Simulation summary

Calculations on an O atom (bonded to 3 Ga; 3.69 Å from the defect) (the lower in coupling of 2 such) at interstitial H (charge -1; as H on metal; nearest metals Ga at 1.5 Å, Ga at 2.6 Å, Ga at 3.4 Å, Ga at 3.4 Å and Ga at 3.5 Å) in amorphous form of Ga2O3 with HSE06 on r²SCAN geometries (remark: such values missed their lab check; a learned potential made the glass; usually not the lowest form at this charge) yield a quadrupole coupling C_Q of ¹⁷O of 5.11 MHz.
With LAK on r²SCAN geometries, we obtain for an O atom (bonded to 2 In, 1 Ga and 1 Zn at 1.96 to 2.21 Å) in amorphous oxide with a metal composition of In:Ga:Zn = 4:1:1 (pristine structure from quench run 6) (remark: such values missed their lab check; a learned potential made the glass) a quadrupole coupling C_Q of ¹⁷O of -1.06 MHz.
With r²SCAN with semicore states, we obtain for an O atom (bonded to 1 In, 1 Ga and 2 Zn at 1.81 to 2.24 Å) in amorphous oxide with a metal composition of In:Ga:Zn = 1:2:1 (pristine structure from quench run 5) (remark: such values missed their lab check; a learned potential made the glass) a quadrupole coupling C_Q of ¹⁷O of 2.01 MHz.
With LAK on r²SCAN geometries, we obtain for an O atom (bonded to 1 Ga and 2 Zn; 2.92 Å from the defect) at interstitial H (charge -1; as H on metal; nearest metals Zn at 1.7 Å, Ga at 1.8 Å, Ga at 2.7 Å, Zn at 2.8 Å and Zn at 3.0 Å) in a-GaZnO (Ga:Zn = 1:2) (remark: such values missed their lab check; a learned potential made the glass; usually not the lowest form at this charge; includes a lasting rearrangement of the glass) a quadrupole coupling C_Q of ¹⁷O of 3.79 MHz.
With r²SCAN with semicore states, we obtain for an O atom (bonded to 2 Ga and 1 Zn at 1.82 to 2.06 Å) (the higher in coupling of 2 such) in amorphous Ga-Zn oxide (Ga:Zn = 5:1) (defect-free, quenched sample 4) (remark: such values missed their lab check; a learned potential made the glass) a quadrupole coupling C_Q of ¹⁷O of 4.53 MHz.
With HSE06 on r²SCAN geometries, we obtain for an O atom (bonded to 1 In and 2 Ga; 3.69 Å from the defect) at interstitial H (charge +1; as a hydroxyl; nearest metals Ga at 2.6 Å, Ga at 2.6 Å, Ga at 2.7 Å, Ga at 3.1 Å and In at 3.3 Å) in a-InGaO (In:Ga = 1:2) (remark: such values missed their lab check; a learned potential made the glass; includes a lasting rearrangement of the glass) a quadrupole coupling C_Q of ¹⁷O of 5.08 MHz.
With LAK on r²SCAN geometries, we obtain for an O atom (bonded to 2 In, 1 Ga and 1 Zn; 3.59 Å from the defect) at an O vacancy (charge +2; the missing O was bonded to 2 In, 1 Ga and 1 Zn; nearest metals Ga at 1.6 Å, Zn at 2.1 Å, In at 2.6 Å, In at 2.8 Å and Zn at 3.4 Å) in amorphous oxide with a metal composition of In:Ga:Zn = 2:1:2 (remark: such values missed their lab check; a learned potential made the glass) a quadrupole coupling C_Q of ¹⁷O of 2.35 MHz.
Calculations on an O atom (bonded to 3 In and 1 Zn at 2.01 to 2.35 Å) in a-InZnO (In:Zn = 2:1) (pristine structure from quench run 5) with r²SCAN with semicore states (remark: such values missed their lab check; a learned potential made the glass) yield a quadrupole coupling C_Q of ¹⁷O of 2.51 MHz.
With LAK on r²SCAN geometries, we obtain for an O atom (bonded to 3 In and 1 Zn; 3.68 Å from the defect) at interstitial H (charge -1; as a hydroxyl; nearest metals In at 2.6 Å, In at 3.0 Å, In at 3.0 Å, In at 3.3 Å and In at 3.3 Å) in a-InZnO (In:Zn = 5:1) (remark: such values missed their lab check; a learned potential made the glass; the structure isn't a minimum in HSE06; it may ionize in a larger cell; metals trap two of the electrons, and in HSE06 such forms are almost never as stable as charge +1; includes a lasting rearrangement of the glass) a quadrupole coupling C_Q of ¹⁷O of -2.83 MHz.
With r²SCAN with semicore states, we obtain for an O atom (bonded to 3 In and 1 Ga at 1.97 to 2.27 Å) in amorphous In-Ga oxide (In:Ga = 2:1) (defect-free, quenched sample 7) (remark: such values missed their lab check; a learned potential made the glass) a quadrupole coupling C_Q of ¹⁷O of 3.35 MHz.
Calculations on an O atom (bonded to 2 Ga and 2 Zn; 3.53 Å from the defect) at interstitial H (charge -1; as a hydroxyl; nearest metals Ga at 2.4 Å, Ga at 2.4 Å, Ga at 2.5 Å, In at 2.6 Å and Ga at 2.8 Å) in amorphous oxide with a metal composition of In:Ga:Zn = 1:4:1 with LAK on r²SCAN geometries (remark: such values missed their lab check; a learned potential made the glass; metals trap two of the electrons, and in HSE06 such forms are almost never as stable as charge +1; includes a lasting rearrangement of the glass) yield a quadrupole coupling C_Q of ¹⁷O of 3.58 MHz.
Calculations on an O atom (bonded to 2 In and 2 Zn; 3.37 Å from the defect) at interstitial H (charge +1; as a hydroxyl; nearest metals Ga at 2.4 Å, Zn at 2.4 Å, Zn at 2.7 Å, In at 3.0 Å and In at 3.2 Å) in amorphous oxide with a metal composition of In:Ga:Zn = 3:1:1 with HSE06 on r²SCAN geometries (remark: such values missed their lab check; a learned potential made the glass) yield a quadrupole coupling C_Q of ¹⁷O of 1.55 MHz.
Calculations on an O atom (bonded to 3 In; 3.87 Å from the defect) at interstitial H (charge -1; as a hydroxyl; nearest metals In at 2.6 Å, In at 2.7 Å, In at 2.7 Å, In at 2.9 Å and In at 2.9 Å) in amorphous form of In2O3 with LAK on r²SCAN geometries (remark: such values missed their lab check; a learned potential made the glass; metals trap two of the electrons, and in HSE06 such forms are almost never as stable as charge +1; includes a lasting rearrangement of the glass) yield a quadrupole coupling C_Q of ¹⁷O of 4.45 MHz.
With LAK on r²SCAN geometries, we obtain for an O atom (of a hydroxyl; neighbours In at 2.24 Å (which has 6 O), In at 2.25 Å (5 O), Zn at 2.27 Å (5 O); H at 0.970 Å; 0.97 Å from the defect) at interstitial H (charge +1; as a hydroxyl; nearest metals In at 2.6 Å, In at 2.6 Å, Zn at 2.7 Å, Zn at 2.7 Å and In at 3.0 Å) in amorphous oxide with a metal composition of In:Ga:Zn = 5:1:6 (remark: such values missed their lab check; a learned potential made the glass) a quadrupole coupling C_Q of ¹⁷O of -6.74 MHz and a field-gradient asymmetry η of 0.65.
Calculations on an O atom (neighbours In at 2.07 Å (which has 5 O), In at 2.13 Å (6 O), In at 2.15 Å (6 O), In at 2.54 Å (4 O); 3.6 Å from the defect) at an O vacancy holding one H (charge -1; as H on metal; the missing O was bonded to 1 In and 2 Ga; nearest metals Ga at 1.7 Å, In at 1.8 Å, Ga at 2.1 Å, Ga at 3.0 Å and Ga at 3.5 Å) in amorphous In-Ga-Zn oxide (In:Ga:Zn = 2:3:1) with HSE06 on r²SCAN geometries (remark: such values missed their lab check; a learned potential made the glass; the structure isn't a minimum in HSE06; metals trap two of the electrons, and in HSE06 such forms are almost never as stable as charge +1; includes a lasting rearrangement of the glass) yield a quadrupole coupling C_Q of ¹⁷O of 2.44 MHz and a field-gradient asymmetry η of 0.17.
Calculations on an O atom (bonded to 3 In; to 3 In and 1 Zn without the defect; 2.98 Å from the defect) at an O vacancy (charge +2; the missing O was bonded to 2 In and 1 Zn; nearest metals Zn at 1.9 Å, In at 2.2 Å, In at 2.3 Å, In at 3.2 Å and In at 3.5 Å) in amorphous oxide with a metal composition of In:Ga:Zn = 10:1:1 with LAK on r²SCAN geometries (remark: such values missed their lab check; a learned potential made the glass) yield a quadrupole coupling C_Q of ¹⁷O of 3.80 MHz.
With r²SCAN with semicore states, we obtain for an O atom (bonded to 1 In and 2 Zn at 1.90 to 2.00 Å) in amorphous oxide with a metal composition of In:Ga:Zn = 5:1:3 (pristine structure from quench run 6) (remark: such values missed their lab check; a learned potential made the glass) a quadrupole coupling C_Q of ¹⁷O of 4.10 MHz.
Calculations on an O atom (bonded to 1 In and 2 Ga; 3.82 Å from the defect) at an O vacancy (charge 0; the missing O was bonded to 1 In and 2 Ga; nearest metals In at 1.7 Å, Ga at 1.8 Å, Ga at 2.6 Å, Ga at 3.1 Å and In at 3.8 Å) in amorphous oxide with a metal composition of In:Ga:Zn = 3:2:1 with LAK on r²SCAN geometries (remark: such values missed their lab check; a learned potential made the glass) yield a quadrupole coupling C_Q of ¹⁷O of 5.64 MHz.
Calculations on an O atom (bonded to 2 In and 1 Zn; to 3 In and 1 Zn without the defect; 3.25 Å from the defect) at interstitial H (charge +1; as a hydroxyl; nearest metals Zn at 2.5 Å, In at 2.7 Å, Zn at 3.0 Å, Zn at 3.1 Å and Ga at 3.4 Å) in low-density a-InGaZnO4 model with ρ = 5.24 g·cm⁻³ with DFT (r2SCAN) (remark: such values missed their lab check; a learned potential made the glass; includes a lasting rearrangement of the glass) yield a quadrupole coupling C_Q of ¹⁷O of 4.24 MHz and a field-gradient asymmetry η of 0.82.
With DFT (r2SCAN), we obtain for an O atom (bonded to 4 In; 2.58 Å from the defect) at an O vacancy holding one H (charge +1; as H on metal; the missing O was bonded to 4 In; nearest metals In at 1.9 Å, In at 2.3 Å, In at 2.6 Å, In at 2.8 Å and In at 3.3 Å) in a-InGaO (In:Ga = 3:1) (remark: such values missed their lab check; a learned potential made the glass) a quadrupole coupling C_Q of ¹⁷O of 1.90 MHz and a field-gradient asymmetry η of 0.80.
Calculations on an O atom (bonded to 1 Ga and 2 Zn at 1.80 to 1.92 Å) in amorphous In-Ga-Zn oxide (In:Ga:Zn = 1:1:2) (defect-free, quenched sample 8) with r²SCAN with semicore states (remark: such values missed their lab check; a learned potential made the glass) yield a quadrupole coupling C_Q of ¹⁷O of 4.78 MHz.
Calculations on an O atom (bonded to 1 In and 3 Zn; 3.48 Å from the defect) at an O vacancy with one H 3.0 Å away (charge -1; as H on metal; the missing O was bonded to 1 In and 3 Zn; the metals nearest to the vacant site are Zn at 1.4 Å, Zn at 1.5 Å, In at 2.1 Å, Zn at 2.5 Å and Zn at 3.2 Å) in a-InZnO (In:Zn = 1:3) with DFT (r2SCAN) (remark: such values missed their lab check; a learned potential made the glass; it may ionize in a larger cell; metals trap two of the electrons, and in HSE06 such forms are almost never as stable as charge +1) yield a quadrupole coupling C_Q of ¹⁷O of -2.42 MHz and a field-gradient asymmetry η of 0.86.
With DFT (r2SCAN), we obtain for an O atom (bonded to 1 In and 3 Zn; 3.62 Å from the defect) at interstitial H (charge +1; as a hydroxyl; nearest metals Zn at 2.5 Å, Zn at 2.6 Å, Zn at 2.6 Å, Zn at 2.7 Å and Zn at 2.9 Å) in a-InZnO (In:Zn = 1:2) (remark: such values missed their lab check; a learned potential made the glass) a quadrupole coupling C_Q of ¹⁷O of -1.97 MHz and a field-gradient asymmetry η of 0.48.
With LAK on r²SCAN geometries, we obtain for an O atom (bonded to 1 Ga and 2 Zn; 2.75 Å from the defect) at an O vacancy (charge +2; the missing O was bonded to 1 Ga and 2 Zn; nearest metals Zn at 1.9 Å, Ga at 2.4 Å, Zn at 2.4 Å, Ga at 2.7 Å and Zn at 2.8 Å) in a-GaZnO (Ga:Zn = 1:1) (remark: such values missed their lab check; a learned potential made the glass) a quadrupole coupling C_Q of ¹⁷O of 4.78 MHz.